Computed values

At the HISS level, rock-salt InP (space group Fm-3m) shows a calculated band gap of 0.00 eV. Experiment gives InP (cubic (-43m), F-43m) a band gap of 1.35 eV.

According to HSE06 hybrid DFT, Cu2Al2SeS3 (space group C2) has a calculated smallest direct gap of 2.859 eV.

At the HSE06 hybrid DFT level, rhombohedral Cu5Ge (space group R32, no. 155) (+2.4% biaxial strain in the (0001) plane) (remark: without LO-TO splitting) shows a highest zone-center phonon of 226 cm-1.

At the HSE06 hybrid DFT level, monoclinic InTlNa2Br4 (space group P2/m, no. 10) (+1.5% uniaxial strain along [100]) shows a calculated band gap of 3.31 eV.